{"formula": "LaBN2 (1-10)", "sg": "P-1", "xc": "r2SCAN", "ionization energy [eV]": 3.83}
{"formula": "Mn3ZnB4 (001)", "sg": "Pmmm", "xc": "r2SCAN", "surface energy [J/m2]": 1.56}
{"formula": "Ba4RuO6 (001)", "sg": "I4/mmm", "case": "slab: large", "xc": "RPBE", "adsorption energy of H by RPBE [eV]": -0.38, "adsorption energy of CO by RPBE [eV]": -0.71, "adsorption energy of H less that of CO by RPBE [eV]": 0.33}
{"formula": "Na4Li3Ag2Mg3Te8", "sg": "P3m1", "xc": "r2SCAN", "density [g/cm³]": 4.22, "energy above competing phases [meV/atom]": 27, "cohesive energy [eV/atom]": 2.84, "states at Fermi level [per eV per atom]": 0.30}
{"formula": "BaNiO3 (barium nickelate)", "sg": "P6_3/mmc", "xc": "r2SCAN", "formation energy [eV/atom]": -1.82}
{"formula": "Ti3Mo2Tc2 (21-37)", "sg": "R-3m", "xc": "r2SCAN", "surface energy [J/m2]": 2.96}
{"formula": "Sr6Gd12Al12O41", "sg": "Cm", "case": "neutral gadolinium vacancy", "xc": "r2SCAN", "change of the net moment by a vacancy [μB]": 6}
{"formula": "Nd2As3Se", "sg": "P21/m", "xc": "r2SCAN+rVV10", "remark": "4f moments left out", "net magnetic moment [μB/atom]": 0.00}
{"formula": "Pb2BeSi2O7", "sg": "P4_2/mnm", "xc": "r2SCAN", "net magnetic moment [μB/atom]": 0.00}
{"formula": "Lu17HfZr7Al15C32", "sg": "Cm", "xc": "r2SCAN", "bulk modulus [GPa]": 162}
{"formula": "NaTa3N4", "sg": "P6_3/mmc", "xc": "r2SCAN", "bulk modulus [GPa]": 199}
{"formula": "Ta3GaN", "sg": "Cmcm", "xc": "r2SCAN", "formation energy [eV/atom]": -0.72}